DFT results

r2SCAN+rVV10 predicts that monoclinic Sr2VS4 (P2_1/m) has a mean Bader charge (Sr) of 1.56 e, a mean Bader charge (V) of 1.53 e and a mean Bader charge (S) of -1.16 e.

r²SCAN gives orthorhombic YbCu2 (Imma) a reflectance (450 nm) of 58 %, a reflectance (550 nm) of 63 %, a reflectance (633 nm) of 63 % and a reflectance (650 nm) of 64 %.

r2SCAN+U gives monoclinic KPuGeO5 (C2/c) an energy above hull of 67 meV/atom and a density of 5.83 g/cm³.

r2SCAN+U+rVV10 predicts that tetragonal Tl3Mn2Cl2F5 (I4/mmm) has a Neel temperature of 38 K, a mean field temperature of 77 K, a Curie Weiss temperature of -85 K, a magnon bandwidth of 8.0 meV and a fastest magnon speed of 3.2 km/s.

r2SCAN+rVV10 gives Cs2NaSmBr6 (Fm-3m) a mean electron effective mass of 1.60 m_e.

r²SCAN predicts that NbNi4Zn5 (P4/mmm) has a states at the Fermi level of 0.51 per eV per atom.

r2SCAN+rVV10 predicts that monoclinic KTlRuCl6 (C2) has a volume of 29.6 Å³/atom.

r2SCAN+rVV10 predicts that monoclinic C7H6HgI2N2 (P2_1/c) has a volume of 14.6 Å³/atom.

r²SCAN predicts that tetragonal MgNi2IrB (P4/mmm) has a unscreened plasma energy of free electrons of 1.56 eV, a lowest plasmon of 16.48 eV, a plasmonic quality −ε1/ε2 at 633 nm of 0.20, a sunlight absorbed by an opaque piece of 41 %, a daylight through a 10 nm film of 24 % and a width of hyperbolic range of 0.00 eV.

r2SCAN+U+rVV10 shifted to the HSE06 gap gives trigonal Ti3SeCl7 (P3) a refractive index at 589 nm (across c) of 2.44 and a refractive index at 589 nm (along c) of 2.11.

r2SCAN+rVV10 gives monoclinic Cs3PrHo2S6 (C2/m) an electron density of states mass of 1.2 m_e, an effective density of conduction states at 300 K of 3.2e+19 per cm³, a distance to the next conduction band of 0.55 eV, a hole mass of 1.0 m_e, a hole density of states mass of 1.9 m_e and an effective density of valence states at 300 K of 6.5e+19 per cm³.

r²SCAN predicts that PtSi4P4 (P1) has an energy above hull of 79 meV/atom, a cohesive energy of 4.50 eV/atom, a density of 4.44 g/cm³ and a formation energy with spin-orbit coupling of -0.291 eV/atom.

r²SCAN predicts that orthorhombic SrGe2 has a shear modulus of 22.2 GPa, a Young's modulus of 55.4 GPa, a Poisson ratio of 0.25, a density of 4.76 g/cm³, a hydrostatic bulk modulus of 36.1 GPa and a universal anisotropy index of 0.39.

r2SCAN+rVV10 gives C15H10BrFO2S (P-1) a volume of 10.6 Å³/atom.

r2SCAN shifted to the HSE06 gap predicts that monoclinic Na4Tl3AgO8 (C2/m) has a refractive index at long wavelengths of 2.24, an electronic permittivity of 5.00, a refractive index at 589 nm of 2.54, a birefringence at long wavelengths of 0.387, a birefringence at 589 nm of 0.439 and an onset of direct absorption at 1 per μm of 2.17 eV.

r²SCAN predicts that tetragonal Rb2ReClF5 (I4mm) has an energy above hull of 40 meV/atom, a cohesive energy of 4.19 eV/atom, a density of 4.50 g/cm³ and a formation energy with spin-orbit coupling of -2.541 eV/atom.